Benchmark for PuF3 (P63/mmc)

### Lattice constant a
| source | value | notes |
|---|---|---|
| DFT-PBEsol | 4.07 Å | calculated |
| expt. | 4.095 Å | - |

### Density
| source | value | notes |
|---|---|---|
| r2SCAN+U | 9.53 g/cm³ | calculated |
| DFT-r2SCAN | 9.57 g/cm³ | calculated |
| DFT-PBEsol | 9.8 g/cm³ | calculated |
| expt. | 9.488 g/cm³ | - |

### Lattice constant c
| source | value | notes |
|---|---|---|
| DFT-PBEsol | 7.11 Å | calculated |
| expt. | 7.255 Å | - |
| expt. | 7.254 Å | LaF3 type (tysonite) |